## O2 Ru1 (space group P42/mnm), one C atom captured by the O monovacancy
r²SCAN results
remark: not checked against measurements; run without spin, though r2SCAN would give the crystal moments
log10 of the vacancy concentration per host atom required to trap 50% of the C at 100 °C: -36.5
log10 of the vacancy concentration per host atom required to trap 50% of the C at 400 °C: -20.5
log10 of the vacancy concentration per host atom required to trap 50% of the C at 800 °C: -13.0

## B2 Ta1 (space group P6/mmm), one C atom captured by the Ta monovacancy
RPBE on rescaled r2SCAN geometries results
remark: not checked against measurements; the real crystal is probably full of vacancies, unlike this ideal one
log10 of the vacancy concentration per host atom required to trap 50% of the C at 100 °C: -13.8
log10 of the vacancy concentration per host atom required to trap 50% of the C at 400 °C: -8.2
log10 of the vacancy concentration per host atom required to trap 50% of the C at 800 °C: -5.5